First-principles data

compound & symmetry & system & theory & remark & ΔEf [eV per atom] \\
\hline
VCoIrSi3 & R3m & 1/1 superlattice & r²SCAN & - & -0.48 \\
KSbSTe & P21/m & - & GGA-PBEsol & - & -0.59 \\
La2NiPtCu4 & Pm & 1 + 1 superlattice & PET-OMat-S (machine-learned potential) & - & -0.36 \\
Co4LiGaGe2 & P4/mmm & 1 + 1 superlattice & GGA-PBEsol & - & -0.28 \\
1T-platinum(IV) selenide & P-3m1 & - & optB88-vdW & - & -0.33 \\
AlCo2 & Fd-3m & - & HSE & doubtful: it includes the strain energy of another functional's geometry & -0.22 \\
AlGaS2Te & Imm2 & 1/1 superlattice & r²SCAN+rVV10 & - & -0.89 \\
Zn2Pt3 & R-3m & - & r²SCAN & - & -0.20 \\